DFT results

| Formula | Case | Theory | Remark | Quadrupole coupling eQVzz/h of ⁹⁵Mo [MHz] |
|---|---|---|---|---|
| baddeleyite-type HfO<sub>2</sub> | Mo<sub>Hf</sub> center, charge -3, spin 1/2, about C1 symmetry, nucleus: Mo with 5 O at 2.04 to 2.27 Å and 1 Hf at 2.74 Å, part of the defect and with the most spin | PBEsol on HSE06 geometries | not checked against measurements; this charge is never the stable one | -4.04 |